Simulation summary

With DFT-HSE06, we obtain for monoclinic ScAsO₄ (P2₁/c) a calculated lowest direct bandgap of 3.801 eV. Calculations on tetragonal Ac₂HfN₂Te₂ (I4/mmm) with mBEEF yield a mh* (harmonic average over directions) of 0.352 mₑ and a median optical transition energy of 5.209 eV. With DFT-PBEsol, we obtain for cubic Cs₂AgBiBr₆ (biaxial ε∥ = +1.2%, (001) plane) an average electron effective mass of 0.28 mₑ. Calculations on orthorhombic Ga₂Sn₄BiAs (Aem2) (biaxial ε∥ = +3.6%, (001) plane) with DFT-r2SCAN yield a maximum first-shell Ga–neighbour separation r_max of 2.727 Å and an εzz (z normal to the (001) plane) of -3.649 %. With DFT-r2SCAN, we obtain for Al4SSe5 (C2/m) an average electron effective mass of 0.23 mₑ. With DFT-r2SCAN, we obtain for trigonal LaIrBiO₆ (P-31c) (with the lattice vectors of LaIrSbO₆) a magnetic moment of 0.11 μ_B/atom. Calculations on tetragonal ordered W₂.₅Mo₀.₅Ni (P-4m2) with DFT-r2SCAN yield a volume per atom of 14.5 Å³ per atom. Calculations on monoclinic C₅H₆O₂ (P2₁/c) (under an applied pressure of 3 GPa) with r2SCAN+D3(BJ) yield a maximum first-shell C–neighbour separation r_max of 1.454 Å and a dilatation ΔV/V of -13.43 %. Calculations on C12H12S4 (P21/c) (at 4 GPa) with optB88-vdW yield a mh* (harmonic average over directions) of 0.659 mₑ. Calculations on orthorhombic Co₃Ge (Cmcm) (spin-polarized, FM) with DFT-r2SCAN (remark: doubtful: it relaxed to a cell whose proportions differ from the given one's by over 8%) yield a density of states within about 0.2 eV of the Fermi energy of 0.605 states/eV per atom, a spin polarisation of the electronic states near the Fermi level of -34.30 % and a max. atomic spin moment ms of 1.928 μ_B. Calculations on HfTi2O6 (C2/m) with mBEEF yield an average electron effective mass of 1.24 mₑ. With HISS, we obtain for tetragonal LuGaSn₂ (P4/nmm) a calculated Eg of 0.00 eV. With DFT-HSE06, we obtain for rhombohedral ordered AlP₀.₈Sb₀.₂ (R3m) (+1.5% uniaxial deformation along [0001]) a volume per atom of 22.3 Å³ per atom. With DFT (LDA), we obtain for orthorhombic ordered Cd₀.₅Hg₀.₅S₀.₅Se₀.₅ (Ima2) a volume per atom of 26.4 Å³ per atom. Calculations on Sc2TiInO6 (R3) with DFT (LDA) yield a density of states within about 0.2 eV of the Fermi energy of 0.451 states/eV per atom, a spin polarisation of the electronic states near the Fermi level of 81.73 % and a max. atomic spin moment ms of 0.799 μ_B. With rev-vdW-DF2, we obtain for monoclinic P₂SSe₂ (C2/m) (under an applied pressure of 0.5 GPa) a volume per atom of 20.9 Å³ per atom. Calculations on monoclinic HfV₃Co₄Si₄ (Pm) with DFT-PBEsol yield a volume per atom of 12.3 Å³ per atom. Calculations on tetragonal Cu₃Ga₃SiSe₈ (P-4) with PET-MAD-S 1.6 (machine-learned potential) yield an enthalpy of formation of -0.57 eV per atom. With DFT-HSE06, we obtain for Sn2BiScSe2S3 (Cm) (+2.4% biaxial strain in the (001) plane) a volume per atom of 28.1 Å³ per atom. Calculations on tetragonal V₂Pt₃Zn (P4/mmm) (+1.6% (110) biaxial strain, out-of-plane dimension fixed) with PET-OMat-S (machine-learned potential) yield an E_strained − E_unstrained of 9.849 meV atom⁻¹ and a mean in-plane stress (negative in compression) of 6.557 GPa. Calculations on cubic Ni₇Al (Fm-3m) with DFT-PBEsol yield a density of states within about 0.2 eV of the Fermi energy of 1.332 states/eV per atom, a spin polarisation of the electronic states near the Fermi level of -58.37 %, a Voigt–Reuss–Hill shear modulus of 98.09 GPa, a Young's modulus (Voigt–Reuss–Hill average) of 255.7 GPa, an elastic stiffness c11 of 291.7 GPa and an elastic stiffness c12 of 179.3 GPa. With revTPSS, we obtain for orthorhombic Li₃Sc₃Pd₂PtSi₃ (Imm2) (remark: doubtful: it includes the strain energy of another functional's geometry) an enthalpy of formation of -0.81 eV per atom. With MS-PBEl, we obtain for monoclinic Ag₃TiF₇ (Cm) (remark: doubtful: it includes the strain energy of another functional's geometry) an enthalpy of formation of -1.94 eV per atom. Calculations on tetragonal CsNaOsO₄ (I-4) (+1% uniaxial deformation along [001]) with PET-OMat-S (machine-learned potential) yield a volume per atom of 24.7 Å³ per atom.